Calculated properties

## amorphous SiO$_2$ film surface with an areal OH density of 4.1/nm², tricarbonyl(1,3-cyclohexadiene)ruthenium adsorbed on a full inhibitor layer of butylphosphonic acid (bound by BuPO3H2 + OH* → PC4H10O3* + H2O; 3.4 per nm²), less one molecule per cell,, slab cell with a surface area of 1.45 nm²
transition-state theory on rev-vdW-DF2//r2SCAN+rVV10 results
remark: not checked against measurements; one patch of a glass that a learned potential made; the slab has a lower form; with estimated vibrations
Arrhenius activation energy E$_a$,des for desorption of the intact molecule, T = 250 °C: 0.61 eV
log10 of the molecular desorption rate constant in s⁻¹ at 150 °C: 10.8
log10 of the molecular desorption rate constant in s⁻¹ at 250 °C: 12.2
log10 of the molecular desorption rate constant in s⁻¹ at 350 °C: 13.1

## amorphous MoO3 with 4.1 OH per nm² (a model of molybdenum's native oxide), tetrakis(dimethylamido)hafnium adsorbed on a full inhibitor layer of (dimethylamino)trimethylsilane (bound by SiMe3(NMe2) + H* → SiC3H9* + C2H7N; 2.7 per nm²), less one molecule per cell,, 1.46 nm² cell
transition-state theory on HSE06-D3(BJ)//r2SCAN+rVV10 results
remark: not checked against measurements; one patch of a glass that a learned potential made; with estimated vibrations
Arrhenius activation energy E$_a$,des for desorption of the intact molecule, T = 250 °C: 1.12 eV
log10 of the molecular desorption rate constant in s⁻¹ at 150 °C: 6.6
log10 of the molecular desorption rate constant in s⁻¹ at 250 °C: 9.1
log10 of the molecular desorption rate constant in s⁻¹ at 350 °C: 10.9

## clean Cu(111) surface, RuO4 adsorbed, slab cell with a surface area of 0.88 nm²
transition-state theory on rev-vdW-DF2//r2SCAN+rVV10 results
remark: this method missed its lab check on desorption
Arrhenius activation energy E$_a$,des for desorption of the intact molecule, T = 250 °C: 2.51 eV
log10 of the molecular desorption rate constant in s⁻¹ at 150 °C: -13.1
log10 of the molecular desorption rate constant in s⁻¹ at 250 °C: -7.3
log10 of the molecular desorption rate constant in s⁻¹ at 350 °C: -3.5
log10 of the molecular desorption rate constant in s⁻¹ at 450 °C: -0.7

## clean W(110) surface, MoO2Cl2 adsorbed on a full inhibitor layer of bis(dimethylamino)dimethylsilane (bound by SiMe2(NMe2)2 → SiC4H12N* + C2H6N*; 1.3 per nm²), slab cell with a surface area of 1.48 nm²
transition-state theory on r2SCAN+rVV10 results
remark: not checked against measurements; with estimated vibrations
Arrhenius activation energy E$_a$,des for desorption of the intact molecule, T = 400 °C: 3.43 eV
log10(A$_{des}$ / s⁻¹) for molecular desorption at 400 °C: 18.0
log10 of the molecular desorption rate constant in s⁻¹ at 250 °C: -15.1
log10 of the molecular desorption rate constant in s⁻¹ at 400 °C: -7.7
log10 of the molecular desorption rate constant in s⁻¹ at 550 °C: -3.0

## amorphous Si$_3$N$_4$ surface with 4.3 NH$_2$ nm⁻² and 4.3 NH nm⁻², tris(dimethylamino)silane adsorbed, slab cell with a surface area of 1.16 nm²
transition-state theory on rev-vdW-DF2//r2SCAN+rVV10 results
remark: not checked against measurements; one patch of a glass that a learned potential made; the reference surface relaxed to a lower form; the slab has a lower form
Arrhenius activation energy E$_a$,des for desorption of the intact molecule, T = 250 °C: 0.59 eV
log10 of the molecular desorption rate constant in s⁻¹ at 150 °C: 11.1
log10 of the molecular desorption rate constant in s⁻¹ at 250 °C: 12.5

## m-ZrO$_2$($\bar{1}$11) hydroxylated with 4.5 bridging OH nm⁻², bis(ethylcyclopentadienyl)ruthenium adsorbed on a full inhibitor layer of butylphosphonic acid (bound by BuPO3H2 + OH* → PC4H10O3* + H2O; 4.5 per nm²), slab cell with a surface area of 1.33 nm²
transition-state theory on HSE06-D3(BJ)//r2SCAN+rVV10 results
remark: not checked against measurements; the reference layer relaxed to a lower form; with estimated vibrations
Arrhenius activation energy E$_a$,des for desorption of the intact molecule, T = 250 °C: 0.67 eV
log10 of the molecular desorption rate constant in s⁻¹ at 150 °C: 10.2
log10 of the molecular desorption rate constant in s⁻¹ at 250 °C: 11.8
log10 of the molecular desorption rate constant in s⁻¹ at 350 °C: 12.8

## amorphous Al$_2$O$_3$ film surface with an areal OH density of 7.2/nm², bis(ethylcyclopentadienyl)ruthenium adsorbed on a full inhibitor layer of butylphosphonic acid (bound by BuPO3H2 + OH* → PC4H10O3* + H2O; 5.4 per nm²), less one molecule per cell,, slab cell with a surface area of 1.11 nm²
transition-state theory on rev-vdW-DF2//r2SCAN+rVV10 results
remark: not checked against measurements; one patch of a glass that a learned potential made; the reference layer relaxed to a lower form; the slab has a lower form; with estimated vibrations
Arrhenius activation energy E$_a$,des for desorption of the intact molecule, T = 250 °C: 0.62 eV
log10 of the molecular desorption rate constant in s⁻¹ at 150 °C: 10.8
log10 of the molecular desorption rate constant in s⁻¹ at 250 °C: 12.2

## bare TiN(100), MoCl5 adsorbed on a full inhibitor layer of butyltrihydroxysilane (bound by Si(nBu)(OH)3 → SiC4H11O3* + ½ H2; 5.6 per nm²), less one molecule per cell,, 1.78 nm² cell
transition-state theory on r2SCAN+rVV10 results
remark: not checked against measurements; the adsorbed precursor is ionized, so this holds only at about one per cell; with estimated vibrations
Arrhenius activation energy E$_a$,des for desorption of the intact molecule, T = 400 °C: 1.43 eV
log10(A$_{des}$ / s⁻¹) for molecular desorption at 400 °C: 16.8
log10 of the molecular desorption rate constant in s⁻¹ at 250 °C: 3.1
log10 of the molecular desorption rate constant in s⁻¹ at 400 °C: 6.2
log10 of the molecular desorption rate constant in s⁻¹ at 550 °C: 8.1

## amorphous TiO$_2$ film surface with an areal OH density of 4.1/nm², trichloro(cyclopentadienyl)hafnium adsorbed, slab cell with a surface area of 1.46 nm²
transition-state theory on rev-vdW-DF2//r2SCAN+rVV10 results
remark: not checked against measurements; one patch of a glass that a learned potential made
Arrhenius activation energy E$_a$,des for desorption of the intact molecule, T = 250 °C: 1.32 eV
log10 of the molecular desorption rate constant in s⁻¹ at 150 °C: 3.4
log10 of the molecular desorption rate constant in s⁻¹ at 250 °C: 6.4
log10 of the molecular desorption rate constant in s⁻¹ at 350 °C: 8.5
log10 of the molecular desorption rate constant in s⁻¹ at 450 °C: 9.9

## clean Ru(0001) surface, benzenethiol adsorbed, slab cell with a surface area of 1.01 nm²
transition-state theory on rev-vdW-DF2//r2SCAN+rVV10 results
remark: this method missed its lab check on desorption
Arrhenius activation energy E$_a$,des for desorption of the intact molecule, T = 250 °C: 3.19 eV
log10 of the molecular desorption rate constant in s⁻¹ at 150 °C: -18.5
log10 of the molecular desorption rate constant in s⁻¹ at 250 °C: -11.2
log10 of the molecular desorption rate constant in s⁻¹ at 350 °C: -6.3
log10 of the molecular desorption rate constant in s⁻¹ at 450 °C: -2.8

## AlN(0001), with NH2 on three in four of the top Al atoms and NH3 on the rest, tricarbonyl(2,3-dimethylbutadiene)ruthenium adsorbed, 1.00 nm² cell
transition-state theory on HSE06-D3(BJ)//r2SCAN+rVV10 results
remark: not checked against measurements; the polar slab has an unscreened field
Arrhenius activation energy E$_a$,des for desorption of the intact molecule, T = 250 °C: 0.57 eV
log10 of the molecular desorption rate constant in s⁻¹ at 150 °C: 11.1
log10 of the molecular desorption rate constant in s⁻¹ at 250 °C: 12.4

## amorphous HfO2 with 6.7 OH per nm², MoCl5 adsorbed on a full inhibitor layer of bis(dimethylamino)dimethylsilane (bound by SiMe2(NMe2)2 + H* → SiC4H12N* + C2H7N; 1.7 per nm²), 1.19 nm² cell
transition-state theory on HSE06-D3(BJ)//r2SCAN+rVV10 results
remark: not checked against measurements; its electronic state is in doubt; one patch of a glass that a learned potential made; with estimated vibrations
Arrhenius activation energy E$_a$,des for desorption of the intact molecule, T = 400 °C: 0.75 eV
log10 of the molecular desorption rate constant in s⁻¹ at 250 °C: 9.3
log10 of the molecular desorption rate constant in s⁻¹ at 400 °C: 11.0
log10 of the molecular desorption rate constant in s⁻¹ at 550 °C: 12.0